First-principles data

Crystal	Symmetry	Method	Bulk elastic modulus [GPa]
Ti₂CuAl₂	R3m	EAM (force field)	84